Computed values

At the HSE06 level, Mo on S's site in free-standing monolayer MoS2 (2H) under 4% biaxial tension (remark: such values missed their lab check) shows a (0/+) defect level above the top of the valence band of -0.03 eV, a (0/+) defect level below the bottom of the conduction band of 1.32 eV, a (+1/0) charge transition level relative to the vacuum level of -6.19 eV, a (−/0) defect level above the top of the valence band of 1.10 eV, a (−/0) defect level below the bottom of the conduction band of 0.19 eV and a (0/-1) charge transition level relative to the vacuum level of -5.06 eV. According to r²SCAN+rVV10 with HSE06 band edges, a substitutional silicon impurity at the phosphorus site in ordered InAs0.25P0.75 [No. 215] (alloy with ordered site occupancies) (remark: not converged with the cell's size; this method missed its lab check) has a (−/0) defect level above the top of the valence band of 0.13 eV and a (−/0) defect level below the bottom of the conduction band of 1.02 eV. According to r²SCAN, B on Si's site next to P on Si's site in α-quartz SiO2 [P3221] (in its lowest form at each charge) (remark: its two charges lie on unlike sites or axes; not checked against measurements) has a (0/+) defect level above the top of the valence band of 0.13 eV, a d(ET − EV)/dp, +1/0 level of 58 meV/GPa and a pressure coefficient of EC − ε(+1/0) of 35 meV/GPa. At the G₀W₀@r²SCAN + r²SCAN relaxation energies level, the gold interstitial in monoclinic HfO2 (remark: a lower state may be missing; spin-orbit coupling matters here, and is left out; less sure for a partly filled d or f shell; the carriers may be the host's own; an unsure finite-size correction; a charge may not be stable; the host's gap may be too narrow; not converged with the cell's size; not checked against measurements) shows a (2+/3+) defect level above the top of the valence band of 2.02 eV. According to DD-RSH-CAM, a substitutional tungsten impurity at the cadmium site in hawleyite (CdS) (remark: spin-orbit coupling matters here, and is left out; less sure for a partly filled d or f shell) has a (+/2+) defect level above the top of the valence band of 2.07 eV and a (+/2+) defect level below the bottom of the conduction band of 0.61 eV. At the r²SCAN with HSE06 band edges + a hydrogenic model with r²SCAN's band mass level, the titanium interstitial in alpha-Ga2O3 (remark: a lower state may be missing; not converged with the cell's size; less sure for a partly filled d or f shell; the host's gap may be too narrow) shows a (+/2+) defect level above the top of the valence band of 4.57 eV, a (+/2+) defect level below the bottom of the conduction band of 0.07 eV, a (0/+) defect level above the top of the valence band of 4.62 eV and a (0/+) defect level below the bottom of the conduction band of 0.02 eV. According to r²SCAN+rVV10, Se_ad on free-standing puckered single-layer SnSe (remark: such values missed their lab check) has a (0/2+) defect level above the top of the valence band of -0.29 eV, a (0/2+) defect level below the bottom of the conduction band of 1.68 eV, a (+2/0) charge transition level relative to the vacuum level of -4.94 eV, a (2−/0) defect level above the top of the valence band of 0.95 eV, a (2−/0) defect level below the bottom of the conduction band of 0.44 eV and a (0/-2) charge transition level relative to the vacuum level of -3.71 eV. At the DD-r²SCAN level, the arsenic–oxygen complex (As_Si–O_C) in 4H-SiC (most favourable atomic arrangement for each defect charge) (remark: not checked against measurements) shows a (+/2+) defect level above the top of the valence band of 0.75 eV, a d(ET − EV)/dp, +2/+1 level of 5 meV/GPa and a pressure coefficient of EC − ε(+2/+1) of -2 meV/GPa. At the r²SCAN+rVV10 with spin–orbit coupling level, single Al adatom on a freestanding 1T-ZrSe2 monolayer (remark: a shallow level, mostly set by the cell's size; depends on the cell's size; such values missed their lab check) shows a (0/+) defect level above the top of the valence band of 0.51 eV, a (0/+) defect level below the bottom of the conduction band of 0.18 eV and a (+1/0) charge transition level relative to the vacuum level of -5.32 eV. According to dielectric-dependent range-separated hybrid r²SCAN, substitutional Sn on the B site (Sn_B) in freestanding monolayer h-BN (remark: such values missed their lab check) has a (0/+) defect level above the top of the valence band of 0.72 eV, a (+1/0) charge transition level relative to the vacuum level of -7.12 eV, a (−/0) defect level above the top of the valence band of 3.79 eV and a (0/-1) charge transition level relative to the vacuum level of -4.05 eV. According to r²SCAN with HSE06 band edges, a substitutional carbon impurity at the oxygen site in ordered Hf0.5Zr0.5O2 [No. 65] (at the 4g position coordinated by 1 Hf and 2 Zr atoms, mean bond length 2.10 Å) (remark: the host's gap may be too narrow) has a (3+/4+) defect level above the top of the valence band of 2.61 eV, a (3+/4+) defect level below the bottom of the conduction band of 2.69 eV, a (−/3+) defect level above the top of the valence band of 2.72 eV, a (−/3+) defect level below the bottom of the conduction band of 2.58 eV, a (2−/−) defect level above the top of the valence band of 3.08 eV and a (2−/−) defect level below the bottom of the conduction band of 2.22 eV. According to HSE06, an adatom of K on free-standing monolayer 2H-WSe2 (remark: depends on the cell's size; such values missed their lab check) has a (−/0) defect level above the top of the valence band of 2.37 eV, a (−/0) defect level below the bottom of the conduction band of -0.30 eV and a (0/-1) charge transition level relative to the vacuum level of -3.10 eV. At the HSE06 level, a substitutional bismuth impurity at the silicon site in alpha-Si3N4 [No. 159] (at the 6c position, 4 × N at ⟨d⟩ = 1.74 Å) (remark: spin-orbit coupling matters here, and is left out; the host's gap may be too narrow; this method missed its lab check) shows a (−/+) defect level above the top of the valence band of 2.15 eV, a (−/+) defect level below the bottom of the conduction band of 3.98 eV, a (3−/−) defect level above the top of the valence band of 5.36 eV and a (3−/−) defect level below the bottom of the conduction band of 0.78 eV. At the HSE06 level, a substitutional manganese impurity at the indium site in cubic In2O3 (Wyckoff position 24d, coordinated by 6 O at an average distance of 2.19 Å) (remark: a lower state may be missing; less sure for a partly filled d or f shell; the host's gap may be too narrow; this method missed its lab check) shows a (0/+) defect level above the top of the valence band of 1.52 eV and a (0/+) defect level below the bottom of the conduction band of 1.09 eV. According to DD-RSH-CAM, the argon interstitial in rutile SnO2 [No. 136] (remark: the carriers may be the host's own; a lower state may be missing; the host's gap may be too wide; this method missed its lab check) has a (0/2+) defect level above the top of the valence band of 2.54 eV and a (0/2+) defect level below the bottom of the conduction band of 1.60 eV. At the rev-vdW-DF2 level, an adatom of W on free-standing monolayer WS2 (2H) under 2% biaxial tension (remark: the same atoms are lower as another defect; such values missed their lab check) shows a (0/+) defect level above the top of the valence band of 0.17 eV, a (0/+) defect level below the bottom of the conduction band of 1.28 eV, a (+1/0) charge transition level relative to the vacuum level of -5.70 eV, a (−/0) defect level above the top of the valence band of 1.55 eV, a (−/0) defect level below the bottom of the conduction band of -0.10 eV and a (0/-1) charge transition level relative to the vacuum level of -4.32 eV. According to DD-r²SCAN, the fluorine–nitrogen complex (F_O–N_O) in alpha-Al2O3 (most favourable atomic arrangement for each defect charge) (remark: the pair may not be bound; its two charges lie on unlike sites or axes; not checked against measurements) has a (+/2+) defect level above the top of the valence band of 1.67 eV, a d(ET − EV)/dp, +2/+1 level of -12 meV/GPa and a pressure coefficient of EC − ε(+2/+1) of 63 meV/GPa. At the HSE06 level, a substitutional manganese impurity at the zinc site in wurtzite ZnO (most favourable atomic arrangement for each defect charge) (remark: not checked against measurements) shows a (+/2+) defect level above the top of the valence band of 0.19 eV, a d(ET − EV)/dp, +2/+1 level of -22 meV/GPa and a pressure coefficient of EC − ε(+2/+1) of 39 meV/GPa. According to HSE06, B on Mg's site in rutile MgF2 [P42/mnm] (remark: the host's gap may be too narrow; this method missed its lab check) has a (0/+) defect level above the top of the valence band of 7.70 eV, a (0/+) defect level below the bottom of the conduction band of 1.77 eV, a (−/0) defect level above the top of the valence band of 8.16 eV and a (−/0) defect level below the bottom of the conduction band of 1.31 eV. At the HSE06 level, O on N's site next to a vacancy of N in wurtzite AlN [P63mc] (in its lowest form at each charge) (remark: the pair may not be bound; its two charges lie on unlike sites or axes; not checked against measurements) shows a (+/2+) defect level above the top of the valence band of 3.48 eV, a d(ET − EV)/dp, +2/+1 level of -2 meV/GPa and a pressure coefficient of EC − ε(+2/+1) of 46 meV/GPa. According to DD-r²SCAN, the carbon–hydrogen complex (C_O–H_i) in baddeleyite (ZrO2) (most favourable atomic arrangement for each defect charge) (remark: not checked against measurements) has a (+/3+) defect level above the top of the valence band of 3.00 eV, a d(ET − EV)/dp, +3/+1 level of -31 meV/GPa and a pressure coefficient of EC − ε(+3/+1) of 33 meV/GPa. At the dielectric-dependent range-separated hybrid r²SCAN level, nitrogen occupying an interior sulfur site in suspended monolayer TiS3 (remark: such values missed their lab check) shows a (0/+) defect level above the top of the valence band of 0.20 eV, a (0/+) defect level below the bottom of the conduction band of 1.31 eV, a (+1/0) charge transition level relative to the vacuum level of -5.83 eV, a (−/0) defect level above the top of the valence band of 0.90 eV, a (−/0) defect level below the bottom of the conduction band of 0.61 eV and a (0/-1) charge transition level relative to the vacuum level of -5.13 eV. At the HSE06 level, the vacancy–vacancy complex (V_Ga–V_N) in α-GaN (μ_tot(q = +3) = 1 μB, μ_tot(q = +2) = 2 μB) (remark: the spin is unsure; may be a broken-symmetry spin state) shows a (2+/3+) defect level above the top of the valence band of 0.12 eV and a (2+/3+) defect level below the bottom of the conduction band of 3.09 eV. According to DD-RSH-CAM, a substitutional selenium impurity at the germanium site in zinc-blende Ge0.5Si0.5 has a (+/2+) defect level above the top of the valence band of 0.35 eV, a (+/2+) defect level below the bottom of the conduction band of 0.65 eV, a (0/+) defect level above the top of the valence band of 0.69 eV and a (0/+) defect level below the bottom of the conduction band of 0.32 eV.